ScCoGa<sub>3</sub> in Pm-3m, neutral Ga-site vacancy (14-fold site), 30-atom supercell by DFT-r2SCAN → density of states within about 0.4 eV of the Fermi energy 0.483 states/eV per atom
SrLa<sub>2</sub>Rh<sub>9</sub> in R-3m, neutral Rh-site vacancy (site 3 of 3), 36-atom supercell by DFT-HSE06 → density of states within about 0.4 eV of the Fermi energy 0.647 states/eV per atom